{"compound": "Cd1 Hg3 S2 Te2", "space_group": "Amm2", "system": "point defect V(Hg)^{0} (site 2 of 2), 32-atom simulation cell, with respect to the elemental phases", "method": "r2SCAN meta-GGA", "defect formation energy [eV]": 1.4}
{"compound": "Ag3 Al5(010)", "space_group": "Cm", "system": "7.3 Å slab", "method": "r2SCAN meta-GGA", "work function [eV]": 4.2}
{"compound": "Ba1 Mg2 S3(010)", "space_group": "Immm", "system": "7.7 Å slab", "method": "HSE06 hybrid DFT", "surface energy [J/m²]": 0.5}
{"compound": "Cd1 Te1", "system": "point defect Na(Cd), on 1 of 16 sublattice sites", "method": "r2SCAN meta-GGA", "computed widest gap near the Fermi level [eV]": 1.278, "computed gap between filled and empty levels [eV]": 0.000, "measured": "undoped Cd1 Te1 (zincblende, F-43m): band gap 1.43 eV (298 K)"}
{"compound": "Ba1 Pd1 Sr3(110)", "space_group": "Cmc2_1", "system": "14.8 Å slab", "method": "DFT (PBEsol)", "remark": "doubtful: the cells may differ in a second way, such as a distortion that only some of them made, so their differences needn't come from the stated change", "work function [eV]": 2.4}
{"compound": "Ti6N2O", "space_group": "P-31m", "system": "(10-10) surface, 8.9 Å film", "method": "r2SCAN meta-GGA", "density of states within about 0.2 eV of the Fermi level [states/eV per atom]": 0.703}
{"compound": "Al3 Ga4 N5 P2", "space_group": "Cm", "method": "r2SCAN meta-GGA", "computed gap between filled and empty levels [eV]": 0.000}
{"compound": "Ga3Al3PAs5", "space_group": "Pm", "system": "neutral Al interstitial, 24-atom cell", "method": "DFT (PBEsol)", "computed widest gap near the Fermi level [eV]": 0.415, "computed gap between filled and empty levels [eV]": 0.000}
{"compound": "Cd2 Mg1 S1 Se2", "space_group": "Imm2", "system": "point defect Bi(Se), on 1 of 10 sublattice sites", "method": "DFT (PBEsol)", "substitution energy [eV]": 2.9}
{"compound": "Co1 Pt5(10-10)", "space_group": "P-62m", "system": "12.3 Å slab", "method": "WC", "remark": "doubtful: it includes the strain energy of another functional's geometry", "surface energy [J/m²]": 2.4}
{"compound": "Cu2 V1", "space_group": "Cmcm", "method": "PET-OMat-S (machine-learned potential)", "energy of formation [eV per atom]": 0.2}
{"compound": "As9 Ga3 La6 Pt1 Rh11", "space_group": "C222", "method": "r2SCAN meta-GGA", "density of states within about 0.4 eV of the Fermi level [states/eV per atom]": 0.636}
{"compound": "Cd1 Se2 Te2 Zn3", "space_group": "Amm2", "system": "point defect Al(Zn) (site 1 of 2), 8.33% Al doping", "method": "r2SCAN meta-GGA", "lattice constant a [Å]": 4.256, "lattice constant b [Å]": 8.581, "lattice constant c [Å]": 12.03, "mean distance from the doped site to its 4 nearest neighbours [Å]": 2.568, "change in volume per atom [%]": 1.293}
{"compound": "Br5 Cs3 Fe1", "space_group": "I4/mcm", "system": "point defect Se(Br) (next to 1 Fe), on 1 of 20 sublattice sites", "method": "r2SCAN meta-GGA", "net spin moment of the cell [μB]": 17, "largest spin moment on one atom [μB]": 3.705}
{"compound": "AgCuS6", "space_group": "C2/m", "system": "sheet, 2 layers", "method": "HSE06+D3(BJ)", "work function [eV]": 5.4}
{"compound": "Ga2 In1 P1 Sb2(010)", "space_group": "Cm", "system": "8.5 Å slab", "method": "HSE06 hybrid DFT", "computed smallest direct gap [eV]": 1.569}
{"compound": "In1 S1 Sb1 Te2", "space_group": "P1", "system": "point defect V(Te)^{0} (site 2 of 4), 30-atom simulation cell, with respect to the elemental phases", "method": "HSE06+D3(BJ)", "remark": "doubtful: it includes the strain energy of another functional's geometry", "defect formation energy [eV]": 1.4}
{"compound": "C1 N4 Sc5(110)", "space_group": "I4/m", "system": "10.1 Å slab", "method": "DFT (PBEsol)", "density of states within about 0.2 eV of the Fermi level [states/eV per atom]": 0.304}
{"compound": "K2 S1 Sb2 Te3", "space_group": "P1", "method": "PET-OMat-S (machine-learned potential)", "elastic Debye temperature [K]": 117.2}
{"compound": "Au1 Cu1 Si2 Y1(100)", "space_group": "I-4m2", "system": "12.1 Å slab", "method": "DFT (PBEsol)", "work function [eV]": 4.3}
{"compound": "S4 Sc5 Se1", "space_group": "R-3m", "system": "point defect Cl(Se), on 1 of 4 sublattice sites", "method": "HSEsol", "density of states within about 0.4 eV of the Fermi level [states/eV per atom]": 0.432}
{"compound": "Se6 Sn2 V1", "space_group": "C2/m", "system": "2D sheet, 1 layer thick", "method": "r2SCAN+D3(BJ)", "mean distance to the nearest neighbour [Å]": 2.609, "height between the outermost atoms [Å]": 3.212, "lattice constant a [Å]": 3.683, "lattice constant b [Å]": 19.64}
{"compound": "LaAg3In2", "space_group": "P63/mmc", "system": "neutral In-on-Ag antisite (11-fold site), 36-atom cell", "method": "r2SCAN meta-GGA", "mean outward shift of the defect site's first shell of neighbours [Å]": 0.057, "largest shift of a host atom [Å]": 0.317}
{"compound": "rhombohedral LaCuO3", "system": "point defect V(Cu)^{0}, 40-atom simulation cell, with respect to the elemental phases", "method": "PET-OMat-S (machine-learned potential)", "defect formation energy [eV]": 2.5}
{"compound": "Ag2CdSnS2Se2", "space_group": "Fmm2", "system": "As substituting for S, 1 in 8", "method": "HSE06 hybrid DFT", "computed widest gap near the Fermi level [eV]": 0.492, "computed gap between filled and empty levels [eV]": 0.000}
{"compound": "Ni4 Pd4 Rh1", "system": "film, in (100) orientation,, approximately 8 Å thick, indexed in the ordered unit cell, with Co on the outermost Ni sites", "method": "BEEF-vdW", "spin polarisation near the Fermi level [%]": -68.08, "largest spin moment on one atom [μB]": 2.050}
{"compound": "Al1 As2 In5 P4", "space_group": "Pm", "system": "point defect P(As)^{0} (next to 2 Al and 2 In), 24-atom simulation cell, with respect to the elemental phases", "method": "optPBE-vdW", "remark": "doubtful: it includes the strain energy of another functional's geometry", "defect formation energy [eV]": -0.2}
{"compound": "Ag1 La2 Ni4 P3", "space_group": "P-4m2", "system": "point defect V(La)^{0}, 30-atom simulation cell, with respect to the elemental phases", "method": "WC", "remark": "doubtful: it includes the strain energy of another functional's geometry", "defect formation energy [eV]": 4.7}
{"compound": "CdCl2-type CdBr2", "space_group": "R-3m", "method": "LDA (VWN)", "computed smallest direct gap [eV]": 2.659, "measured": "band gap 4.5 eV"}
{"compound": "Co1 Ni2 Sr1(11-20)", "space_group": "R-3m", "system": "6.0 Å slab", "method": "mBEEF", "computed band gap [eV]": 0.0}
{"compound": "C1 Ge2 Sn1", "space_group": "P-6m2", "system": "point defect Ge(Sn)^{0}, 32-atom simulation cell, with respect to the elemental phases", "method": "r2SCAN+D3(BJ)", "remark": "doubtful: it includes the strain energy of another functional's geometry", "defect formation energy [eV]": 0.6}
{"compound": "Al4 In1 P3 Sb2", "space_group": "R3m", "system": "point defect Sn(In), on 1 of 4 sublattice sites", "method": "HSE06 hybrid DFT", "substitution energy [eV]": 1.5}